Simulation summary

We ran r2SCAN+rVV10 on the reaction Al-N-H* + SiH2I2 → Al-N-SiH2I* + HI (next cycle's ligand exchange; following N-H* + AlMe3 → N-AlMe2* + CH4 and then N-AlMe2* + NH3 → N-AlMe(NH2)* + CH4 and then N-AlMe(NH2)* + NH3 → N-Al(NH2)2* + CH4; the grafted Al is bonded to one N and two NH2 of the surface) on β-Si3N4(0001) with NH2 at 6.0 × 10¹⁴ cm⁻² and NH at 6.0 × 10¹⁴ cm⁻² (1.50 nm² cell) and found that its newly formed Si–N bond distance in the final state is 1.68 angstrom.